First-principles data

[r²SCAN+rVV10] 2L MoSe₂ (3R, AbA/BcB), sites lettered from the bottom, anions in capitals (remark: not checked against measurements): splitting of the top two valence bands at K = 52 meV, mean electrostatic potential at the upper layer's atoms minus the lower's = -46.4 mV, electron transfer from the lower layer to the upper = 1.47 ×10¹² cm⁻²
[rev-vdW-DF2 with spin-orbit coupling] a parallel bilayer of WS2 in AbA BcB stacking, at +1% biaxial strain, sites lettered from the bottom, anions in capitals (remark: not checked against measurements): splitting of the top two valence bands at K = 72 meV, mean electrostatic potential at the upper layer's atoms minus the lower's = -63.1 mV
[HSE06 on r²SCAN+rVV10 geometries] 2L WSe₂ (3R, AbA/BcB), under a vertical pressure of 2 GPa, sites lettered from the bottom, anions in capitals (remark: not checked against measurements): splitting of the top two valence bands at K = 84 meV, mean electrostatic potential at the upper layer's atoms minus the lower's = -69.0 mV
[HSE06 on r²SCAN+rVV10 geometries] rhombohedrally stacked H-MoTe₂ bilayer (AbA/BcB from bottom to top), at -4% biaxial strain, sites lettered from the bottom, anions in capitals (remark: not checked against measurements): splitting of the top two valence bands at K = 40 meV, mean electrostatic potential at the upper layer's atoms minus the lower's = -30.0 mV
[rev-vdW-DF2 with spin-orbit coupling] a parallel bilayer of MoS2 in AbA BcB stacking, at +4% biaxial strain, sites lettered from the bottom, anions in capitals (remark: not checked against measurements): splitting of the top two valence bands at K = 81 meV, mean electrostatic potential at the upper layer's atoms minus the lower's = -74.4 mV